First-principles data

According to r2SCAN, Ba2CdAl2O6 in C2/m has a mean distance from the Al site to its 3 nearest neighbours of 1.696 Å.